- beta-Si₃N₄ (101̄0) (clean surface), surface Si atom (bonded to 3 N, and to Cl of the adsorbate; 0.4 Å above the adsorbate-free surface's top heavy atom) beside reacted SiMe3Cl (split into C3H9Si (on N) and Cl (on Si)), adsorbed at a surface density of 0.76 × 10¹⁴ per cm²: r2SCAN+rVV10 (remark: other products may be lower) shortest Si–N bond 1.69 angstrom, longest Si–N bond 1.75 angstrom, surface–adsorbate Si–Cl bond length 2.05 angstrom